r2SCAN+rVV10 predicts that the band of the Si-Cl stretch of Cl bonded to Si (one mode per cell) at the reacting site after the step SiH3Cl(g) → SiH2Cl* + H* (at neighbouring atoms of two dimers in one row (bare Si and bare Ge)) on (2×1) reconstruction of clean Si(001) (cell area 2.4 nm²) (remark: the product may have lower forms) has a mean length of the stretching bonds of 2.058 Å and a Cartesian force constant between the bond's two atoms (along the bond) of 14.7 eV/Å².
LAK on r2SCAN geometries predicts that InN (space group P6_3mc) doped with 4.5×10²⁰ cm⁻³ of O replacing 1.39% of the N atoms (periodic charge-neutral doping, pristine r2SCAN lattice constants, SOC not included) (remark: the same calculation in HSE06 missed its lab check) has an optical effective mass along c (undoped host with as many electrons in rigid bands) of 0.307 m_e and an optical effective mass perpendicular to c (undoped host with as many electrons in rigid bands) of 0.334 m_e.
r2SCAN predicts that nitrogen vacancy (V_N) in the vicinity of the SiO2/GaN(1-100) interface (d = 4.4 Å from interface 1 into GaN, NN: 4 Ga) (remark: one site in one model; one charge is only metastable; the same calculation in HSE06 missed its lab check) has a transition level above valence band of GaN (+3/+2) of -0.14 eV, a transition level above valence band of GaN (+3/+1) of -0.14 eV, a transition level above valence band of GaN (+2/+1) of -0.14 eV and a transition level above valence band of GaN (0/-1) of 2.51 eV.
r2SCAN+rVV10 predicts that one N2 molecule in amorphous Y2Si2O7 (at one cell's bottleneck, in a ring of 3 Y, 2 Si and 5 O atoms, centred 1.74 Å from the nearest atom of the undisturbed glass, closest contact N to O 2.27 Å) (remark: not checked against measurements; a learned potential made the glass; bonds of the glass change; a lower path may be missing) has a barrier to permeation (highest point of the easiest path through the glass, relative to the free gas) of 2.68 eV, a barrier to diffusion (highest point of the easiest path through the glass, relative to the lowest site) of 2.41 eV and a zero-point correction to the barrier to permeation of 0.07 eV.
BEEF-vdW on rev-vdW-DF2 geometries gives an ordered monolayer of the carboxylic acid C12H25NO2 (R-COOH → RCOO* + ½ H2, R = 11-aminoundecyl) on pristine (100) facet of Cu (5.26 × 10¹⁴ molecules/cm², 2 per cell) (remark: this kind of calculation missed its lab check; such changes were mostly too negative) a change in work function on coating of -1.55 eV.
r2SCAN+rVV10 with HSE06 band edges gives the point defect Ag_Mo in 2H-molybdenum diselenide (under the most favourable growth conditions for the dopant, Δμ_Ag = -0.16 eV and Δμ_Mo = -2.17 eV relative to the elemental phases) (remark: not checked against measurements) a formation energy with Fermi level at valence band top (charge 0) of 3.58 eV, a formation energy with Fermi level at valence band top (charge -1) of 4.27 eV, a formation energy with Fermi level at valence band top (charge -2) of 5.37 eV, a formation energy with Fermi level at valence band top (charge -3) of 6.85 eV and a formation energy with Fermi level in mid gap of 3.58 eV.
DD-PBE0 on HSE06 geometries gives the point defect Os_Ge in rutile germanium oxide [P42/mnm] (charge 0, spin 1, about D2h symmetry, nucleus: Os with 6 O at 1.95 to 1.97 Å, part of the defect and with the most spin) (remark: transition-metal guests' couplings missed their lab check; much of the isotropic part may be the PAW potential's error; the PAW potential made test molecules' isotropic parts too large; the orbital term is left out, and may be large; the isotropic part lacks core polarization) an isotropic ¹⁸⁹Os hyperfine coupling a of -400 MHz.
PBEsol on HSE06 geometries predicts that a nearest-neighbor Ag_Zn–V_Zn pair in wurtzite zinc(II) oxide (charge +1, spin 1, about C1 symmetry, nucleus: O with 3 Zn at 1.97 to 1.99 Å and 1 Ag at 2.25 Å, 6.25 Å from the atom with the most spin) (remark: the ground state is unsure) has an isotropic ¹⁷O hyperfine coupling a of -0.10 MHz, an axial ¹⁷O hyperfine coupling b (A∥ = a + 2b) of -0.58 MHz, a quadrupole coupling eQVzz/h of ¹⁷O of -2.87 MHz and a net spin on the atom (in its Voronoi cell) of 0.011 electrons.
PBEsol on r2SCAN geometries gives the point defect Cr_Si in titanium disilicide (TiSi2) [Cmcm] (lowest-energy inequivalent site, rich limits bounded by the elemental phases or spontaneous vacancy formation, competing compounds not considered) (remark: not checked against measurements) a solution energy (Ti-rich, Cr from bulk Cr) of 0.47 eV and a solution energy (Si-rich, Cr from bulk Cr) of 1.48 eV.
HSE06 ΔSCF on r2SCAN+rVV10 geometries gives a surface O atom (bonded to H and 2 La, and to Ta of the adsorbate; 0.1 Å above the adsorbate-free surface's top heavy atom) beside the adsorbed product of the step O-Ta(NtBu)(NEt2)2* + H2O → O-Ta(NtBu)(NEt2)(OH)* + HNEt2 (earlier: Ta(NtBu)(NEt2)3 binds at O-H and loses NEt2 as HNEt2) on hydroxylated hexagonal La2O3(0001), with 10.0 OH per nm² (coverage 0.83 per nm²) (remark: its lab check passed, but had no case like this; one of several forms of this termination; the surface is metastable, as it has a lower form; the substrate's O line converged slowly; the product may have lower forms; a little less sure, as it converged slowly) a core-level O 1s binding-energy shift (relative to the substrate's own line) of 2.73 eV.
PBEsol predicts that the band of the N-H stretch of hydrogen-bonded NH2 bonded to Ga (one mode per cell) at the reacting site after the step N-H* + HfCl4 → N-HfCl3* + HCl on (10-10) surface of GaN with one NH2 group bonded to each outermost gallium and one hydrogen atom to each outermost nitrogen (cell area 1.0 nm²) (remark: not checked against measurements; the product may have lower forms) has an infrared intensity (per cell, field normal to the surface) of 1.0 km/mol.
PBEsol on HSE06 geometries predicts that a nearest-neighbor Ge_Al–N_i pair in wurtzite aluminum nitride (charge -1, spin 1/2, about Cs symmetry, nucleus: N with 1 N at 1.47 Å, 1 Ge at 1.79 Å and 3 Al at 2.02 to 2.18 Å, part of the defect, 1.79 Å from the atom with the most spin) (remark: this charge is never the stable one) has an isotropic ¹⁴N hyperfine coupling a of -2.91 MHz, an axial ¹⁴N hyperfine coupling b (A∥ = a + 2b) of 0.18 MHz, a quadrupole coupling eQVzz/h of ¹⁴N of 5.07 MHz and a net spin on the atom (in its Voronoi cell) of -0.005 electrons.